DFT results

formula, space group, case, method, remark, work function [eV]
TaPdZn2(110) surface, #123, 6.1 Å thick film, HSE06, "doubtful: the k-mesh, or the interpolation on it, may be too coarse", 4.36
YZrCo2, P4/mmm, "(110) surface, 9.0 Å film", r2SCAN-L, -, 3.55
La2Cu3Al(10-10) surface, #194, 14.4 Å thick film, vdW-DF2, -, 1.85
SrPt3Si2(10-10) surface, #194, 10.9 Å thick film, SCAN+rVV10, -, 4.39
Hf3AuCu2Zn3(10-10) surface, #189, 12.0 Å thick film, LDA, -, 4.13
La2C2O, -, "slab model of the (010) surface, ≈9-Å-thick layer with the outermost C substituted by Si, indices in the ordered crystal's lattice basis", HSE06, -, 3.24
RuIr(10-10) surface, #164, 4.7 Å thick film, PBEsol, -, 5.29
CuAsSe(100) surface, #62, 11.6 Å thick film, r2SCAN, -, 4.41
Ti2Fe, I4/mmm, "(110) surface, 10.4 Å film", rMS-RPBEl, -, 3.99
NbW3Mo2(101) surface, #123, 12.0 Å thick film, r2SCAN, -, 4.00
Nb5Pd2, I4/mmm, "(100) surface, 8.2 Å film", r2SCAN+SOC, -, 3.82
Ir2ZnGa(110) surface, #123, 12.7 Å thick film, vdW-DF-C09, -, 5.11